Calculated properties

1. one Au atom on free-standing monolayer 1H-MoS2 with a 21.8° tilt boundary of pentagons and heptagons, with S-S bonds, where it lands: r²SCAN+rVV10 (remark: the spin state depends on the k-mesh) Hirshfeld moment of Au 0.00 μB, net spin moment 3 μB